Simulation summary

rock-salt MgO with 4 Be for Mg in 16 formula units, one quasi-random cell, (001) film at +1% biaxial strain, space group P1, pseudocubic axes a ≤ b; DFT-LDA (remark: the same calculation in r2SCAN+rVV10 missed its lab check; r2SCAN+rVV10 missed a lab check of how strain shifts anatase's soft mode); soft-mode frequency along the c axis 392 1/cm; a-axis soft-mode contribution normalized to the a-axis ionic dielectric constant 0.10; Δε_soft/ε_ion along b 0.09